Calculated properties

According to PBEsol+DMFT, Mo2NbVO10 (No. 99) has a largest long-lived d-shell local moment in the paramagnetic state of 0.632 μB and a largest instantaneous d-electron local moment of 1.593 μB.
At the PBEsol+DMFT level, a neutral Hf vacancy (site 4 of 4) in Hf7TiC8 (P4/mmm) (32-atom cell) shows a largest long-lived d-shell local moment in the paramagnetic state of 0.059 μB and a largest instantaneous d-electron local moment of 1.469 μB.
At the PBEsol+DMFT level, CuNi (No. 194) shows a largest long-lived d-shell local moment in the paramagnetic state of 0.250 μB and a largest instantaneous d-electron local moment of 1.001 μB.
At the PBEsol+DMFT level, a neutral scandium-on-cobalt antisite defect in SnCoSc2O6 (No. 146) (40-site supercell) shows a largest long-lived d-shell local moment in the paramagnetic state of 2.886 μB and a largest instantaneous d-electron local moment of 2.912 μB.
At the PBEsol+DMFT level, a neutral antimony-on-vanadium antisite defect in VNbGe2Sb2 (No. 99) (24-site supercell) shows a largest long-lived d-shell local moment in the paramagnetic state of 0.396 μB and a largest instantaneous d-electron local moment of 1.953 μB.
At the PBEsol+DMFT level, bismuth replacing arsenic (9-fold site) in Co6HfAs4 (No. 187) (1/12 substitution) shows a largest long-lived d-shell local moment in the paramagnetic state of 0.255 μB and a largest instantaneous d-electron local moment of 1.403 μB.
According to PBEsol+DMFT, Pt3VLa2Si4 (No. 115) has a largest long-lived d-shell local moment in the paramagnetic state of 1.569 μB and a largest instantaneous d-electron local moment of 2.419 μB.
At the PBEsol+DMFT level, Ni12Pt2Si7 (No. 174) shows a largest long-lived d-shell local moment in the paramagnetic state of 0.040 μB and a largest instantaneous d-electron local moment of 0.977 μB.
At the PBEsol+DMFT level, the (110) surface of MoRh2Zn (P4/mmm) (3.9 Å film) shows a largest long-lived d-shell local moment in the paramagnetic state of 0.229 μB, a largest instantaneous d-electron local moment of 1.821 μB and a mass enhancement m*/m of 1.196.
At the PBEsol+DMFT level, Ni5Si (No. 189) shows a largest long-lived d-shell local moment in the paramagnetic state of 0.156 μB, a largest instantaneous d-electron local moment of 1.015 μB and a mass enhancement m*/m of 1.675.
According to PBEsol+DMFT, a (001) film of MnBiSe2Br (about 13 Å thick, with As for the outermost Bi) has a largest long-lived d-shell local moment in the paramagnetic state of 4.783 μB and a largest instantaneous d-electron local moment of 4.806 μB.
At the PBEsol+DMFT level, chromium replacing aluminum (6-fold site) in theta-aluminum(III) oxide (No. 12) (1/12 substitution) shows a largest long-lived d-shell local moment in the paramagnetic state of 2.947 μB and a largest instantaneous d-electron local moment of 3.076 μB.